Fe3 Ge5 Hf1 Mn3 Si1 (space group P2, no. 3), -1.6% (100) biaxial strain by DFT-PBEsol => lattice parameter along the a axis 4.961 Å, lattice parameter b 7.832 Å, unit-cell edge length c 4.881 Å, D_calc 9.024 g/cm3, nearest-neighbor distance averaged over all atoms 2.442 Å, shortest Ge nearest-neighbour distance 2.407 Å